OH-covered amorphous SiO2 (4.1 nm⁻²), etch step (*O)2SiF2 + HF(g) → (*O)SiF3 + *OH (HF breaking the Si-O back bond; once the site has reacted with 1 HF), site with one Si atom initially bonded to two F (1.57, 1.58 Å) and two O (1.59, 1.61 Å), 1.45 nm² surface cell / r2SCAN+rVV10 (remark: not checked against measurements; one patch of a glass that a learned potential made; one site of one small amorphous model; the surface is metastable, as it has a lower form) / pre-reaction adsorption energy, negative for a bound state: -0.68 eV / energy of reaction, separated reactants to product: -0.69 eV
otherwise H-passivated Si(110) surface, reaction Ge2H6(g) → GeH3* + GeH3* (dissociative adsorption) at two bonded surface atoms (bare Si and bare Si), surface supercell of 1.25 nm² / rev-vdW-DF2//r2SCAN+rVV10 (remark: not checked against measurements) / adsorption energy prior to reaction, negative for binding: -0.51 eV / product energy referenced to the separated reactants, at the energetically preferred site found: -2.33 eV
Si0.5Ge0.5(100)-(2×1) with its dimer atoms each bearing one H, etch step H2O2(g) → H2O (near the surface, with no covalent bond to it) + O (on its neighbour Si and the site's own Ge), with the surface's Si-Ge (the named bond) parted (the first reaction of H2O2 near the Ge-Si dimer bond of (*Ge)2(*SiH)GeH), cell area 1.22 nm² / HSE06-D3(BJ)//r2SCAN+rVV10 (remark: not checked against measurements; one random arrangement of the alloy) / pre-reaction adsorption energy, negative for a bound state: -0.22 eV / energy of reaction, separated reactants to product: -4.62 eV